Computed values

amorphous InGaZnO4, O atom (bonded to 1 In, 1 Ga and 2 Zn; 3.01 Å from the defect) at an O vacancy holding one H (charge -1; as H on metal; the missing O was bonded to 3 In; nearest metals In at 1.9 Å, In at 2.0 Å, In at 2.2 Å, Zn at 3.0 Å and In at 3.1 Å) by r2SCAN meta-GGA (remark: not checked against measurements; a learned potential made the glass; it may ionize in a larger cell; metals trap two of the electrons, and in HSE06 such forms are almost never as stable as charge +1; without the cell's charged background, about 0.2 eV higher per unit of positive charge; with the core hole its sign may differ) -> initial-state oxygen 1s core-electron binding energy minus its mean value in the film without defects 0.61 eV, initial-state chemical shift of the O 1s XPS binding energy from the same atom's defect-free value 0.23 eV